Sc2O3 (R3m) | r2SCAN | hole effective mass (harmonic mean over directions): 0.992 m₀
HfSi3C4 (P3m1, trigonal) | revPBE | hole effective mass (harmonic mean over directions): 2.173 m₀